Calculated properties

With PBE, we obtain for Li2ZrF6 (P-31m) a shear modulus of 33.2 GPa and a Young's modulus of 83 GPa.
Calculations on monoclinic Sr₂Mg(BO₃)₂ (C2/m) with r2SCAN+rVV10 yield a shear modulus of 56 GPa and a Young's modulus of 144 GPa.
Calculations on orthorhombic K₂CuNbSe₄ (Fddd) with r2SCAN+rVV10 yield a shear modulus of 9 GPa and a Young's modulus of 24 GPa.
Calculations on LaNiP (P-6m2) with r2SCAN yield a shear modulus of 54 GPa and a Young's modulus of 139 GPa.
Calculations on B2 MgAg (Pm3̄m) with PBE yield a shear modulus of 28 GPa and a Young's modulus of 74 GPa.
With r2SCAN, we obtain for tetragonal Ta₄MoSb₂ (I4/mmm) a shear modulus of 79 GPa and a Young's modulus of 208 GPa.
Calculations on hexagonal HgNi₂SbTe₂ (P6₃/mmc) with r2SCAN yield a shear modulus of 11 GPa and a Young's modulus of 29 GPa.
With r2SCAN+rVV10, we obtain for elpasolite Cs₂NaScBr₆ (Fm3̄m) a shear modulus of 13 GPa and a Young's modulus of 33 GPa.